First-principles data

crystal & space group & method & result \\
\hline
PuAgSn & P63/mmc & r²SCAN & ρλ product along the least favorable axis 34.1 ×10⁻¹⁶ Ω m²; charge-current spin polarization P$_j$ -60 % \\
Zr$_4$CuAg & P4/mmm, #123 & r²SCAN & ρλ product along the least favorable axis 29.8 ×10⁻¹⁶ Ω m² \\
Nb4GaSnC2 & P-6m2 & r²SCAN & ρλ product along the least favorable axis 40.8 ×10⁻¹⁶ Ω m² \\
NiPt$_6$Sb & Fmmm, #69 & r²SCAN & ρλ product along the least favorable axis 14.0 ×10⁻¹⁶ Ω m²; charge-current spin polarization P$_j$ 34 % \\
Ca4Pd2Zn3 & C2/m & r²SCAN & ρλ product along the least favorable axis 25.3 ×10⁻¹⁶ Ω m² \\
Ca$_2$Au$_9$Bi & R$\bar{3}$m, #166 & r²SCAN & ρλ product along the least favorable axis 29.8 ×10⁻¹⁶ Ω m² \\
BaPd$_5$Bi$_3$ & Cmcm, #63 & r²SCAN & ρλ product along the least favorable axis 38.1 ×10⁻¹⁶ Ω m² \\
Ti$_5$Al$_2$Sn & I4/mcm, #140 & r²SCAN & ρλ product along the least favorable axis 28.9 ×10⁻¹⁶ Ω m²; charge-current spin polarization P$_j$ 23 % \\
CrMn$_4$Ga & C2/m, #12 & r²SCAN & ρλ product along the least favorable axis 42.7 ×10⁻¹⁶ Ω m² \\
HoRhIn$_5$ & P4/mmm, #123 & r²SCAN & ρλ product along the least favorable axis 24.5 ×10⁻¹⁶ Ω m² \\
Y$_6$PTe$_3$S$_2$ & C2/m, #12 & r2SCAN+rVV10 & ρλ product along the least favorable axis 72.7 ×10⁻¹⁶ Ω m² \\
Hf$_3$TaC$_2$As$_2$ & P3m1, #156 & r²SCAN & ρλ product along the least favorable axis 27.5 ×10⁻¹⁶ Ω m² \\
MgRu$_2$Si$_2$ & P4/mbm, #127 & r²SCAN & ρλ product along the least favorable axis 14.8 ×10⁻¹⁶ Ω m² \\
WN (tungsten mononitride) & Cm, #8 & r²SCAN & ρλ product along the least favorable axis 74.9 ×10⁻¹⁶ Ω m² \\
NdIrIn2 & Cmcm & r²SCAN & ρλ product along the least favorable axis 19.0 ×10⁻¹⁶ Ω m² \\
Ca$_4$AuIn$_3$ & P4/mmm, #123 & r²SCAN & ρλ product along the least favorable axis 19.4 ×10⁻¹⁶ Ω m² \\
Y$_2$Zn$_2$Sn & P4/mbm, #127 & r²SCAN & ρλ product along the least favorable axis 34.6 ×10⁻¹⁶ Ω m² \\
Ti$_3$Nb & Pmmn, #59 & r²SCAN & ρλ product along the least favorable axis 11.1 ×10⁻¹⁶ Ω m² \\
Sr$_2$YRhO$_6$ & P2$_1$/c, #14 & r²SCAN & ρλ product along the least favorable axis 45.6 ×10⁻¹⁶ Ω m²; charge-current spin polarization P$_j$ -100 % \\
Y$_4$ZnAl$_3$ & Imm2, #44 & r²SCAN & ρλ product along the least favorable axis 65.6 ×10⁻¹⁶ Ω m²; charge-current spin polarization P$_j$ 12 % \\
Ca$_2$RhIrZn & Imm2, #44 & r²SCAN & ρλ product along the least favorable axis 36.1 ×10⁻¹⁶ Ω m²; charge-current spin polarization P$_j$ -4 % \\
SrLaAg$_4$ & Immm, #71 & r²SCAN & ρλ product along the least favorable axis 19.6 ×10⁻¹⁶ Ω m² \\
Mg$_2$Pd$_2$InGa & Pmc2$_1$, #26 & r²SCAN & ρλ product along the least favorable axis 19.5 ×10⁻¹⁶ Ω m² \\
W8Ru & I4/mmm & r²SCAN & ρλ product along the least favorable axis 9.82 ×10⁻¹⁶ Ω m² \\